Simulation summary

CaMg₃₀ZnO₃₂ [P4/mmm] by r2SCAN shifted to the HSE06 gap -> refractive index at long wavelengths 1.70, electronic permittivity 2.90, refractive index at 589 nm 1.72, birefringence at long wavelengths 0.001, birefringence at 589 nm 0.001, Abbe number 65
La₄B₄ICl₄ [C2/m] by r2SCAN+rVV10 -> states at Fermi level with spin-orbit coupling 0.07 per eV per atom
Sr₂LaPd₄Sn₃ [P-4m2] by r²SCAN -> nearest neighbours (Pd–Sn) 2.63 Å, nearest neighbours (La–Pd) 2.88 Å, nearest neighbours (Sr–Pd) 3.41 Å
CaMnCuAs₂ [I-4m2] by r²SCAN -> plasma frequency 3.51 eV, rms Fermi velocity 6.61 ×10⁵ m/s, resistivity times mean free path 27.1 ×10⁻¹⁶ Ω m², lowest plasma frequency 3.48 eV, highest plasma frequency 3.56 eV, resistivity times mean free path along best axis 27.0 ×10⁻¹⁶ Ω m²
ScMgRuPt [F-43m] by r²SCAN -> colour CIELAB (L*) 75, colour CIELAB (a*) 3, colour CIELAB (b*) 5, colour CIELAB (C*) 6
ScZr₂Ir [Immm] by r²SCAN -> reflectance (450 nm) 52 %, reflectance (550 nm) 56 %, reflectance (633 nm) 56 %, reflectance (650 nm) 56 %
MgNiMnO(PO₄)₂ [Pnma] by r2SCAN+U -> formation energy -2.29 eV/atom
CaMg₆Zr [P-6m2] by r²SCAN -> absorption of a small sphere in water (400 to 700 nm) 17 μm²/μm³, absorption of a small sphere in water (700 to 1350 nm) 5.6 μm²/μm³
Ca₂MnPt₂ [Immm] by r²SCAN -> formation energy -0.86 eV/atom
Cm₂Br₃ [C2/m] by r2SCAN+rVV10 -> electron density of states mass 5.7 m_e, effective density of conduction states at 300 K 3.4e+20 per cm³, distance to the next conduction band of its spin 0.10 eV, hole mass 5.4 m_e, hole density of states mass 6.3 m_e, effective density of valence states at 300 K 4e+20 per cm³
C₇H₁₃EuN₂O₁₂ [P-1] by r2SCAN+rVV10 -> nearest neighbours (H–O) 0.96 Å, nearest neighbours (H–C) 1.08 Å, nearest neighbours (C–O) 1.24 Å, nearest neighbours (N–C) 1.32 Å, nearest neighbours (Eu–O) 2.40 Å
V3Mo2Al [P4/mmm] by r²SCAN -> elastic constant (C11) 348 GPa, elastic constant (C12) 111 GPa, elastic constant (C13) 108 GPa, elastic constant (C33) 264 GPa, elastic constant (C44) 69.5 GPa, elastic constant (C66) 88.0 GPa